Task: estimate the HISS result for a carbon dangling bond (three silicon neighbors) with added bromine near the interface between SiO₂ and the polar faces of 4H-SiC (0.9 Å into the 4H-SiC from interface 2, the C face, (000-1), of 4H-SiC against SiO2) (remark: one site in one model; a lower structure may be missing; its depth differs with its charge; the same calculation in HSE06 missed its lab check).
Answer: +1/0 CTL referenced to the 4H-SiC VBM 0.02 eV

Q: What does HISS give for an P atom on the Si site of a Si dangling bond backed by three C, near the interface of Al₂O₃ on 4H-SiC(0001) (0.9 Å into the 4H-SiC from interface 1, the Si face, (0001), of 4H-SiC against Al2O3) (remark: one site in one model; one charge is only metastable; the same calculation in HSE06 missed its lab check)?
A: The 0/-1 CTL referenced to the 4H-SiC VBM is 4.56 eV, the 0/-2 CTL referenced to the 4H-SiC VBM is 4.22 eV and the -1/-2 CTL referenced to the 4H-SiC VBM is 3.88 eV.